At the r2SCAN+U level, Ni4O(PO4)2 (space group P21/c) shows a free path beyond which half of the heat is carried at 300 K by the Boltzmann equation in r2SCAN+U of 32.3 nm and a share of the heat-carrying phonons' scattering that is by four-phonon collisions at 300 K by the Boltzmann equation in r2SCAN+U of 7.2 %.